With MACE-MPA-0 (machine-learned potential), we obtain for IrZnF6 (space group No. 148) an elastic modulus C44 of 29.29 GPa, a Poisson's ratio ν_H in the Hill approximation of 0.190, a longitudinal wave velocity of the polycrystalline aggregate of 3.156 km/s, an aggregate shear-wave velocity V_S of 1.952 km/s and a Debye temperature Θ_D from the average sound velocity of 265.9 K.

Calculations on Ca2FeO2F2 (space group I4/mmm) with HSE06 hybrid DFT yield an elastic modulus C44 of 29.37 GPa, a maximum local spin moment of 3.531 μB, a Poisson's ratio ν_H in the Hill approximation of 0.289, a longitudinal wave velocity of the polycrystalline aggregate of 6.854 km/s, an aggregate shear-wave velocity V_S of 3.734 km/s and a Debye temperature Θ_D from the average sound velocity of 526.2 K.

Calculations on Ruddlesden-Popper Cd2Rb3Cl7 with SevenNet-0 (machine-learned potential) yield an elastic modulus C44 of 4.56 GPa, a Poisson's ratio ν_H in the Hill approximation of 0.352, a longitudinal wave velocity of the polycrystalline aggregate of 3.136 km/s, an aggregate shear-wave velocity V_S of 1.499 km/s and a Debye temperature Θ_D from the average sound velocity of 159.0 K.

Calculations on NiBa2SeO6 (space group No. 225) with DFT (PBEsol) (remark: not the ground state) yield an elastic modulus C44 of 99.15 GPa, a maximum local spin moment of 1.485 μB, a Poisson's ratio ν_H in the Hill approximation of 0.297, a longitudinal wave velocity of the polycrystalline aggregate of 5.732 km/s, an aggregate shear-wave velocity V_S of 3.082 km/s and a Debye temperature Θ_D from the average sound velocity of 443.6 K.

With SOGGA, we obtain for Nb3W (space group Fm-3m) an elastic modulus C44 of 40.47 GPa, an isotropically averaged Drude plasma energy of 8.775 eV, a ⟨ρλ⟩ (orientational average) of 4.808 10⁻¹⁶ Ω m², a Poisson's ratio ν_H in the Hill approximation of 0.387, a longitudinal wave velocity of the polycrystalline aggregate of 5.041 km/s and an aggregate shear-wave velocity V_S of 2.163 km/s.

With SevenNet-l3i5 (machine-learned potential), we obtain for BaLiAs (space group No. 129) an elastic modulus C44 of 12.79 GPa, a Poisson's ratio ν_H in the Hill approximation of 0.251, a longitudinal wave velocity of the polycrystalline aggregate of 3.205 km/s, an aggregate shear-wave velocity V_S of 1.848 km/s and a Debye temperature Θ_D from the average sound velocity of 203.3 K.

With MACE-MPA-0 (machine-learned potential), we obtain for W4C3 (space group No. 139) an elastic modulus C44 of 97.03 GPa, a Poisson's ratio ν_H in the Hill approximation of 0.324, a longitudinal wave velocity of the polycrystalline aggregate of 5.844 km/s, an aggregate shear-wave velocity V_S of 2.981 km/s and a Debye temperature Θ_D from the average sound velocity of 442.8 K.

Calculations on ZnCuAgBa (space group No. 160) with SevenNet-l3i5 (machine-learned potential) yield an elastic modulus C44 of 8.97 GPa, a Poisson's ratio ν_H in the Hill approximation of 0.362, a longitudinal wave velocity of the polycrystalline aggregate of 3.148 km/s, an aggregate shear-wave velocity V_S of 1.466 km/s and a Debye temperature Θ_D from the average sound velocity of 167.9 K.

Calculations on In4P2AsSb (space group P-4m2) with PET-OMat-S (machine-learned potential) yield an elastic modulus C44 of 32.77 GPa, a Poisson's ratio ν_H in the Hill approximation of 0.279, a calculated Vickers hardness (empirical relation) of 3.729 GPa, a longitudinal wave velocity of the polycrystalline aggregate of 4.004 km/s, an aggregate shear-wave velocity V_S of 2.216 km/s and a Debye temperature Θ_D from the average sound velocity of 237.5 K.

Calculations on ordered In0.8Al0.2P0.8As0.2 (space group No. 119) with GFN1-xTB (tight binding) yield an elastic modulus C44 of 28.69 GPa, a Poisson's ratio ν_H in the Hill approximation of 0.343, a calculated Vickers hardness (empirical relation) of 3.507 GPa, a longitudinal wave velocity of the polycrystalline aggregate of 4.669 km/s, an aggregate shear-wave velocity V_S of 2.284 km/s and a Debye temperature Θ_D from the average sound velocity of 259.3 K.

With PET-OMAD-S (machine-learned potential), we obtain for CuCdPt2 (space group No. 99) an elastic modulus C44 of 72.43 GPa, a Poisson's ratio ν_H in the Hill approximation of 0.352, a longitudinal wave velocity of the polycrystalline aggregate of 3.929 km/s, an aggregate shear-wave velocity V_S of 1.880 km/s and a Debye temperature Θ_D from the average sound velocity of 255.4 K.

With PET-OMat-S (machine-learned potential), we obtain for WRh2Ni (space group I4/mmm) an elastic modulus C44 of 156.2 GPa, a Poisson's ratio ν_H in the Hill approximation of 0.300, a longitudinal wave velocity of the polycrystalline aggregate of 5.659 km/s, an aggregate shear-wave velocity V_S of 3.025 km/s and a Debye temperature Θ_D from the average sound velocity of 420.7 K.

Calculations on SnSb2S2Te2 (space group No. 160) with rVV10 yield an elastic modulus C44 of 23.25 GPa and a Poisson's ratio ν_H in the Hill approximation of 0.273.

With r2SCAN meta-GGA, we obtain for PtS-type PtO an elastic modulus C44 of 39.63 GPa, a Poisson's ratio ν_H in the Hill approximation of 0.404, a longitudinal wave velocity of the polycrystalline aggregate of 4.455 km/s, an aggregate shear-wave velocity V_S of 1.789 km/s and a Debye temperature Θ_D from the average sound velocity of 256.8 K.

With EAM (force field), we obtain for AlCu2Pt (space group No. 123) (remark: doubtful: it relaxed to a cell whose proportions differ from the given one's by over 8%) an elastic modulus C44 of 62.30 GPa, a Poisson's ratio ν_H in the Hill approximation of 0.369, a longitudinal wave velocity of the polycrystalline aggregate of 3.983 km/s, an aggregate shear-wave velocity V_S of 1.814 km/s and a Debye temperature Θ_D from the average sound velocity of 257.9 K.

With PET-OMAD-S (machine-learned potential), we obtain for ZrAuAl2 (space group P4/mmm) an elastic modulus C44 of 73.08 GPa, a Poisson's ratio ν_H in the Hill approximation of 0.282, a longitudinal wave velocity of the polycrystalline aggregate of 4.905 km/s, an aggregate shear-wave velocity V_S of 2.702 km/s and a Debye temperature Θ_D from the average sound velocity of 347.8 K.

With PET-OMat-S (machine-learned potential), we obtain for CrGeN2 (space group No. 194) an elastic modulus C44 of 124.8 GPa, a Poisson's ratio ν_H in the Hill approximation of 0.214, a longitudinal wave velocity of the polycrystalline aggregate of 7.505 km/s, an aggregate shear-wave velocity V_S of 4.527 km/s and a Debye temperature Θ_D from the average sound velocity of 684.1 K.

With SevenNet-0 (machine-learned potential), we obtain for Cu2NiBa (space group No. 166) an elastic modulus C44 of 7.93 GPa and a Poisson's ratio ν_H in the Hill approximation of 0.351.

Calculations on FeCo3Ga4 (space group P4/mmm) with DFT (PBEsol) yield an elastic modulus C44 of 125.6 GPa, a maximum local spin moment of 0.233 μB, a Poisson's ratio ν_H in the Hill approximation of 0.295, a longitudinal wave velocity of the polycrystalline aggregate of 5.958 km/s, an aggregate shear-wave velocity V_S of 3.214 km/s and a Debye temperature Θ_D from the average sound velocity of 473.6 K.

Calculations on Al4Ge (space group I4/m) with MACE-MPA-0 (machine-learned potential) yield an elastic modulus C44 of 26.70 GPa, a Poisson's ratio ν_H in the Hill approximation of 0.367, a longitudinal wave velocity of the polycrystalline aggregate of 5.335 km/s, an aggregate shear-wave velocity V_S of 2.445 km/s and a Debye temperature Θ_D from the average sound velocity of 320.4 K.

Calculations on HfV2CN2 (space group I4mm) with MACE-MPA-0 (machine-learned potential) yield an elastic modulus C44 of 98.84 GPa, a Poisson's ratio ν_H in the Hill approximation of 0.279, a longitudinal wave velocity of the polycrystalline aggregate of 7.102 km/s, an aggregate shear-wave velocity V_S of 3.933 km/s and a Debye temperature Θ_D from the average sound velocity of 602.7 K.

With DFT (PBEsol), we obtain for SnAgSc2 (space group No. 225) an elastic modulus C44 of 56.54 GPa, an isotropically averaged Drude plasma energy of 2.450 eV, a ⟨ρλ⟩ (orientational average) of 15.07 10⁻¹⁶ Ω m² and a Poisson's ratio ν_H in the Hill approximation of 0.349.

With MACE-MPA-0+D3(BJ) (machine-learned potential), we obtain for Ba2SrW2O9 (space group R-3m) an elastic modulus C44 of 50.67 GPa, a largest normal-mode wavenumber at the simulation cell's Brillouin-zone center of 867.7 cm-1, a Poisson's ratio ν_H in the Hill approximation of 0.270, a longitudinal wave velocity of the polycrystalline aggregate of 4.930 km/s, an aggregate shear-wave velocity V_S of 2.767 km/s and a Debye temperature Θ_D from the average sound velocity of 378.9 K.

With MACE-MPA-0 (machine-learned potential), we obtain for Zn4SnSe5 (space group No. 82) an elastic modulus C44 of 6.58 GPa, a Poisson's ratio ν_H in the Hill approximation of 0.425, a longitudinal wave velocity of the polycrystalline aggregate of 3.394 km/s, an aggregate shear-wave velocity V_S of 1.222 km/s and a Debye temperature Θ_D from the average sound velocity of 138.7 K.